Calculated properties

When the Si-As pair (Si_C–As_Si) in 4H-silicon carbide (4H polytype, charge 0, spin 1/2, on the hexagonal site of C and the quasi-cubic site of Si, about Cs symmetry, nucleus: C with 4 Si at 1.87 to 1.90 Å, 3.38 Å from the atom with the most spin) is calculated with HSE06 hybrid DFT (remark: this charge is never the stable one), the isotropic ¹³C hyperfine coupling a is 29.6 MHz, the axial ¹³C hyperfine coupling b (A∥ = a + 2b) is 0.43 MHz, the net spin on the atom (in its Voronoi cell) is 0.008 electrons, the net s spin on the atom (in its PAW sphere) is 0.004 electrons and the net p spin on the atom (in its PAW sphere) is 0.002 electrons.
When the Si-S pair (Si_C–S_C) in cubic diamond (carbon) (charge -1, spin 1/2, about Cs symmetry, nucleus: C with 4 C at 1.53 to 1.55 Å, 2.36 Å from the atom with the most spin, mean of 2 alike) is calculated with r2SCAN on HSE06 geometries (remark: in a test radical the isotropic part was over 25% off the all-electron value), the isotropic ¹³C hyperfine coupling a is 27.1 MHz and the axial ¹³C hyperfine coupling b (A∥ = a + 2b) is 1.20 MHz.